With r²SCAN+rVV10, we obtain for KGa3 in I-4m2 a shear modulus of 26 GPa and a Young's modulus of 65 GPa.

Calculations on Cu_Mg in ordered MgSnAs0.5P1.5 in C2 with r²SCAN+rVV10, against HSE06's band edges yield a defect's acceptor level, above the valence-band top of 0.58 eV and a defect's deepest level, from the nearer band edge of 0.58 eV.

Calculations on the α-NaVO3 (110) surface with r²SCAN+rVV10 yield a surface energy of 0.45 J/m².

Calculations on HTT La2NiO4 with r2SCAN meta-GGA yield a bulk modulus of 162 GPa.

With r²SCAN+rVV10, we obtain for the Ca5Al2Sb6 (041) surface in Pbam a work function of 4.24 eV.

With r2SCAN meta-GGA, we obtain for Pr2Co2Al in Immm a bulk modulus of 70 GPa.

With r²SCAN+U, we obtain for anatase TiO2 in I41/amd a net moment of 0.00 μB per atom.

Calculations on the CaNb2O6 (201) surface in Pnma with r2SCAN meta-GGA yield a surface energy of 0.83 J/m².